| Compound | Space group | Theory | Remark | Slope of ln(magnetic moment) vs. ln(volume) | K [GPa] |
|---|---|---|---|---|---|
| NiRh4CuIn2 | P4/mmm | r²SCAN | - | 0.94 | 189 |
| NiSbO4 | I41md | r²SCAN+U | - | 1.03 | 181 |
| Mn2Fe3Zn | P4/mmm | r²SCAN | - | 0.66 | 119 |
| Mg₂ZrAg₃ | P4/mmm | r²SCAN | - | 0.26 | 81.1 |
| MnAu₅Zn₆ | Immm | r²SCAN | - | 0.34 | 123 |
| La2Fe2Si2C | C2/m | r²SCAN | - | 1.58 | 76.3 |
| Ta₆FeGa | Pm3̄ | r²SCAN | - | 2.35 | 191 |
| ScNbGe | I4/mmm | r²SCAN | - | 0.12 | 118 |
| Hf₂MnZn₆ | P3̄m1 | r²SCAN | - | 0.72 | 111 |
| Pr2Bi | I4/mmm | r²SCAN+rVV10 | 4f moments left out | 1.75 | 56.2 |
| YIn | Cmcm | r²SCAN | - | -0.47 | 61.0 |
| La₂Y₉Sc | P4/mmm | r²SCAN | - | 0.73 | 37.3 |